ωB97X-D3(BJ) predicts that gaseous TiCp2Cl⁺ (singlet, cation of: chlorobis(cyclopentadienyl)titanium) has a Hirshfeld atomic charge of Ti of 0.46 e, a Hirshfeld (stockholder) charge per cyclopentadienyl fragment of 0.34 e and a Hirshfeld atomic charge of Cl of -0.14 e. HSE06 (relaxed in HSE06) gives a substitutional nitrogen impurity (N_O) in low-density (4.75 g cm⁻³) amorphous InGaZnO4 (threefold O site in the pristine host, with Ga at 1.82 Å and In at 2.15 and 2.16 Å) (remark: a learned potential made the glass; not checked against measurements, and a related check on crystals missed; one site in one model) an effective correlation energy U of 1.04 eV. ωB97M-V//ωB97X-D3(BJ) gives the gas-phase dissociation In(NMe2)⁻ → In + NMe2⁻ (remark: not checked against measurements; more diffuse functions might bind the anion more) a ΔE of dissociation at 0 K of 2.07 eV. BEEF-vdW on rescaled rev-vdW-DF2 geometries predicts that substitutional N at the Al site 2.2 Å below the Al/Rh-terminated RhAl(110) surface (N does not stay on-site when relaxed) (remark: the same calculation in rev-vdW-DF2 missed its lab check on pure metals) has a substitution energy of N for Al (N referenced to gas-phase NH3 minus 3/2 H2, Al to solid Al) of 5.21 eV and a segregation energy relative to the equivalent site 4.3 Å below the surface (negative if this site is favored) of -0.64 eV. LC-ωPBE-D3(BJ)/SMD//B3LYP-D4 predicts that the wet-etch step in which H3PO4 in water breaks the Ge-S bond of the GeS2 cluster model GeH2(OH)-SGeH3 (adduct-free direct pathway, 1 M etchant, 3 added explicit waters) (remark: this method missed its lab check; the change with temperature is unreliable) has a log10 of the per-bond transition state theory rate in s⁻¹ at 80 °C in 1 M etchant of -1.4 and a log10 of the per-bond transition state theory rate in s⁻¹ at 160 °C in 1 M etchant of -0.7. B2GP-PLYP-D3(BJ)//ωB97X-D3(BJ) predicts that the reaction AsH2Cl(g) → AsH2(g) + Cl(g) (remark: not checked against measurements) has a dissociation energy at 0 K of 3.06 eV. r2SCAN ΔSCF predicts that an O atom (neighbours Ga at 1.78 Å (which has 4 O), Zn at 2.00 Å (5 O), In at 2.08 Å (6 O); 3.02 Å from the defect) at interstitial H (charge -1; as H on metal; nearest metals Ga at 1.6 Å, Ga at 2.4 Å, Zn at 2.5 Å, Zn at 3.0 Å and In at 3.5 Å) in amorphous InGaZnO_x (In/Ga/Zn molar ratio 2/2/1) (remark: not checked against measurements; a learned potential made the glass; usually not the lowest form at this charge; includes a lasting rearrangement of the glass; without the cell's charged background, about 0.2 eV higher per unit of positive charge) has an O 1s core-level binding energy shift relative to the O average in the defect-free film of -0.57 eV. binary-encounter-Bethe (BEB) theory on Hartree-Fock orbitals with an ωB97M-V threshold gives gaseous TaF2Cl3 (name: trichlorodifluorotantalum) (remark: not checked against measurements; Hartree-Fock's electronic state may differ from DFT's) an electron-impact total ionization cross section (TICS) at 15 eV of 0.584 Å², an electron-impact total ionization cross section (TICS) at 20 eV of 3.28 Å², an electron-impact total ionization cross section (TICS) at 30 eV of 7.79 Å², an electron-impact total ionization cross section (TICS) at 50 eV of 11.9 Å², an electron-impact total ionization cross section (TICS) at 70 eV of 13.1 Å² and an electron-impact total ionization cross section (TICS) at 100 eV of 13.2 Å². HSE06 on r2SCAN geometries predicts that a Ga atom (bonded to 5 O at 1.87 to 2.09 Å) in amorphous InGaZnO_x (In/Ga/Zn molar ratio 1/1/4) (quenched, defect-free, sample ID 1) (remark: such values missed their lab check; a learned potential made the glass) has a ⁷¹Ga quadrupole coupling C_Q (eQV_zz/h) of 22.4 MHz. DFT (r2SCAN) gives a Ni-vacancy complex in fcc metallic rhodium (at the global minimum of its migration energy profile) a local moment of the impurity atom of 0.8 μB and a total magnetization change on defect formation of 2.0 μB. rev-vdW-DF2 gives boron substituting for a single nickel atom 0.7 Å beneath the nickel-terminated (100) surface of delta-Ni2Si (unit cell with b < a < c) a height h of B above the top atoms of the bare surface of -0.91 Å, a shift of B from its lattice site of 0.36 Å, a shortest B–Si distance of 2.10 Å, a shortest B–Ni distance of 2.11 Å, an AIM atomic charge q_B of -0.62 e and a maximum atomic displacement d_max in the host of 0.42 Å. r2SCAN on r2SCAN+rVV10 geometries predicts that MoS2 (2H polytype, P63/mmc) containing 3.7×10²⁰ P atoms per cm³ on 1% of its S lattice sites (periodically doped bulk layered solid, neutral dopants, cell held at the pristine r2SCAN+rVV10 size and shape, no spin-orbit interaction) (remark: the same calculation in HSE06 missed its lab check) has a computed change in the gap between the host-like VBM and CBM on doping of -0.037 eV. PBEsol ΔSCF on r2SCAN+rVV10 geometries predicts that an I atom (bonded to Hf, and to Mo of the surface) of intact adsorbed HfI4 on bare Mo(110) slab (surface coverage 0.89 nm⁻²) (remark: not checked against measurements; partly dissociated, with a bond stretched by over 18%) has an I 3d5/2 binding energy shift relative to I bonded to Hf in gas-phase HfI4 (work function of the adsorbate-free surface added) of -1.58 eV. DFT (PBEsol) gives the Ta interstitial in zincblende SiGe (alloy with ordered site occupancies, in the most stable geometry found along its diffusion pathway) (remark: not checked against measurements) a relaxation volume in charge state 0 of 8.0 Å3. ωB97M-V/SMD//B3LYP-D4 predicts that the first transition state in the aqueous cleavage of the Si-O bond of Si(OH)3-OZr(OH)3 (a cluster model of a silicate of Zr) by acid hydrolysis with H3O⁺ (3 further explicit waters, etchant at 1 mol/L, associative path; at this point: Si-O forms) has a Wiberg bond index of the Si–O bond to the leaving group of 0.62, a q_IAO(central Si) of 1.90 e, a leaving-oxygen IAO charge of -0.84 e and a Si-O Wiberg bond order (forming bond) of 0.28. r2SCAN-D4//ωB97X-D3(BJ) predicts that the gas-phase dissociative ionization e⁻ + AlMe(OSiMe3) → Al(OSiMe3)⁺ + CH3 + 2 e⁻ (remark: not checked against measurements) has a reaction threshold energy from thermochemistry at 0 K of 9.79 eV. DFT (r2SCAN) predicts that an O atom (bonded to 1 In and 2 Ga; 2.68 Å from the defect) at interstitial H (charge -1; as a hydroxyl; nearest metals Zn at 2.3 Å, Ga at 2.3 Å, Zn at 2.6 Å, Zn at 2.7 Å and In at 2.7 Å) in amorphous In-Ga-Zn oxide (In:Ga:Zn = 4:2:3) (remark: not checked against measurements; a learned potential made the glass; metals trap two of the electrons, and in HSE06 such forms are almost never as stable as charge +1; without the cell's charged background, about 0.2 eV higher per unit of positive charge; with the core hole its sign may differ) has an initial-state ΔBE(O 1s) vs. the O mean in the defect-free film of 0.13 eV and an O 1s binding energy shift without final-state effects, relative to the same atom in the absence of the defect of 0.14 eV. r2SCAN+rVV10 predicts that the reaction OH* + EtOH → OEt* + H2O (EtOH = ethanol) on amorphous MoO3 with 4.1 OH per nm² (a model of molybdenum's native oxide) (1.46 nm² cell) (remark: this method missed its lab check on barriers; one patch of a glass that a learned potential made) has an energy barrier with respect to the adsorbed state of 0.96 eV and an apparent activation energy relative to the separated reactants of -0.20 eV. PBEsol ΔSCF on r2SCAN geometries predicts that a Si substitutional on Y in cubic yttrium(III) oxide (charge -1, on the Y site with 6 O at 2.25 to 2.33 Å, atom: Si with 3 O at 1.70 to 1.71 Å and 3 Y at 2.90 to 3.01 Å, part of the defect) (remark: such values missed their lab check; the frozen core may make Si's shifts 10 to 20% too large) has a Si 2p binding energy minus that of silicon substituting for yttrium in charge state +1 of -1.66 eV. hybrid DFT (HSE06) gives an N vacancy near the interface of pseudomorphic Al0.5Ga0.5N on GaN(0001) (6.2 Å into GaN from interface 2, N-face GaN (000-1) / Al0.5Ga0.5N, 4-fold Ga coordination) (remark: one site in one model; a metastable level; this method missed its lab check) a vertical charge transition level above the GaN VBM (charge +2 → +1) of 1.34 eV, an E_relax after vertical transition (+2 → +1) of 0.93 eV, a vertical charge transition level above the GaN VBM (charge +1 → +2) of -0.40 eV, an E_relax after vertical transition (+1 → +2) of 0.81 eV and a ΔQ (+2/+1) of 3.6 amu^½ Å. r2SCAN+rVV10 gives a free-standing θ-Al2O3(001) slab (C2/m) with 6 cation layers (5 H2O adsorbed per side per 34 Å², (2×1) surface unit cell, indices of the 11.8 × 2.9 × 5.6 Å bulk cell) (remark: this method missed its lab check) a specific surface energy (mean of both faces, relative to the crystal and free H2O at 0 K) of -1.2 J m⁻² and an adsorption energy per H2O relative to the bare film (negative if favorable) of -1.679 eV. rev-vdW-DF2 predicts that the reaction Ti(CH3)2Cp2* → Ti(CH2)(CH3)Cp2* + H* on Si-terminated TiSi(210) (axes b < c < a) (remark: this method puts whole depositions too far uphill) has a reaction energy at infinite separation of the adsorbed species of -0.46 eV. transition-state theory on r2SCAN+rVV10 (no better than guessing on published processes) gives the initial uptake of tricarbonyl(trimethylenemethane)ruthenium after the inhibitor butanethiol (100 Pa; a layer with a one-molecule gap in each cell wherever it stays) on bare C54-TiSi2(001) surface relative to amorphous SiO2 (OH density 4.1 nm⁻²) (partial pressure of the precursor: 10 Pa) (remark: this method missed its lab check on sticking probabilities; first steps on ideal surfaces, not a film's selectivity; one patch of a glass that a learned potential made; the limits are for a further step that takes 1 s or no time; the reference surface relaxed to a lower form; the slab has a lower form; this approach missed its lab check on selectivity; uptake on TiSi2(001) is rough) a lower-bound log₁₀ uptake-rate ratio, TiSi2(001)/SiO2, at 150 °C of -15.6, a lower-bound log₁₀ uptake-rate ratio, TiSi2(001)/SiO2, at 250 °C of -12.7, a lower-bound log₁₀ uptake-rate ratio, TiSi2(001)/SiO2, at 350 °C of -10.8, an upper bound on log10(r_TiSi2(001)/r_SiO2) at 150 °C of -10.1, an upper bound on log10(r_TiSi2(001)/r_SiO2) at 250 °C of -6.8 and an upper bound on log10(r_TiSi2(001)/r_SiO2) at 350 °C of -3.8. HSE06-D3//r2SCAN+rVV10 gives acetylacetone (enol) adsorbed on GaN(0001), with NH2 on three in four of the top Ga atoms and NH3 on the rest (coverage 0.95 × 10¹⁴ cm⁻², molecular state) (remark: not checked against measurements; the slab has an unscreened polarization field) an adsorption energy E_ads (negative = exothermic) of -0.59 eV.